- Sr2MgReO6 [Fm-3m]: HSEsol calculated energy band gap 0.00 eV
- IrCoNi6Si8 [Pm]: DFT-PBEsol formation enthalpy -0.62 eV/atom
- SiO2 [P6222], +3% biaxial strain in the (10-10) plane, other dimensions held: DFT-PBE average nearest-neighbour interatomic distance 1.646 Å, minimum first-shell coordination distance d<sub>min</sub> of O 1.644 Å, longest O–neighbour distance in the first coordination sphere 1.652 Å
- tetragonal IrRh<sub>2</sub>Sn [I4/mmm], under uniaxial strain of +1.2% in the [001] direction: DFT (LDA) near-Fermi-level density of states (DOS, window half-width ≈ 0.2 eV) 1.206 states/eV per atom, mean Fermi velocity ⟨v<sub>F</sub>⟩ 2.172 10⁵ m/s
- tetragonal Ru<sub>2</sub>Si<sub>3</sub>, -0.75% (001) biaxial strain: DFT-PBEsol strain component in the direction normal to (001) 0.635 %
- cubic CaMgPt<sub>6</sub>O<sub>8</sub> [Pm-3], under biaxial strain of +3% in the (110) plane, other dimensions fixed: DFT-PBE (remark: doubtful) near-Fermi-level density of states (DOS, window half-width ≈ 0.4 eV) 0.254 states/eV per atom
- hexagonal Hf<sub>3</sub>C<sub>2</sub> [P6<sub>3</sub>/mmc]: DFT (r2SCAN) (remark: doubtful) average nearest-neighbour interatomic distance 2.236 Å, lattice parameter c 16.31 Å
- cubic WO<sub>3</sub> [Pm-3m], -1% (001) biaxial strain: DFT-PBEsol calculated minimum vertical band gap 1.573 eV; vs measured: unstrained WO3 (P21/c): smallest direct gap 3.5 eV (direct optical gap, photoelectrochemical)